First-principles data

Compound & Case & Method & Remark & Result \\
\hline
elementary step SiH$_{3}$OC(CF$_{3}$)(CHC(CF$_{3}$)(O))* → SiH$_{2}$OC(CF$_{3}$)(CHC(CF$_{3}$)(O))* + H* over the Rh(211) slab & - & optB88-vdW//rev-vdW-DF2 & not checked against measurements & reaction energy (each species adsorbed separately) -1.10 eV \\
a-Al$_{2}$O$_{3}$ with 7.2 F/nm² & reaction F* + HfCl4 → Cl* + HfFCl3, surface cell area 1.11 nm² & HSE06-D3(BJ)//r²SCAN+rVV10 & not checked against measurements; one patch of a glass that a learned potential made; other bonds change too; the slab has a lower form & reaction energy (from the separated reactants to the adsorbed products) -1.66 eV; reaction energy (from the separated reactants to the separated products) -0.03 eV; desorption energy of the gaseous product 1.64 eV \\
F-doped silicon oxide (SiOF) with 7 at.% F (amorphous Si$_{36}$F$_{8}$O$_{68}$ model) & reaction Si-O + H2 → Si-H + H-O of one molecule with one Si-O bond, for a single 1.62 Å bond selected for its low transition-state energy, attacked Si coordinated by 1 F and 3 O, leaving O by 2 Si, Si–O–Si angle 135° & r²SCAN+rVV10 & this method missed its lab check on reaction energies; the glass is a bond-switching model & reaction energy (from the free gas and the empty glass, negative if favourable) 0.78 eV \\
the reaction Mo(cyclo[CCHCHCHCHCH])* → Mo* + cyclo[CCHCHCHCHCH]* on Mo(111) & - & optB88-vdW//rev-vdW-DF2 & this method puts whole depositions too far uphill & reaction energy (each species adsorbed separately) 0.70 eV \\